Simulation summary

r2SCAN+rVV10 gives rhombohedral Sc2Se2Te (#166) (remark: without LO-TO splitting) an ω_max(Γ) of 276 cm-1.